First-principles data

Pca2_1 Hf0.5Zr0.5O2 (011) slab in vacuum (10 cation layers), polar axis c, Hf and Zr in alternate planes, bare; one-shot HSE06 on r2SCAN+rVV10 orbitals and geometries (remark: not checked against measurements); E(parent bulk) − E(monoclinic P21/c bulk) 66.1 meV per cation
slab model of the tetragonal HfO2 (001) surface (P42/nmc, free-standing, 6 cation layers), indexed on a 3.6 × 3.6 × 5.2 Å cell, with 2 × (O replaced by 2 F) on each face per 25 Å² cell; PBEsol on r2SCAN+rVV10 geometries (remark: not checked against measurements); E(parent bulk) − E(monoclinic P21/c bulk) 134.8 meV per cation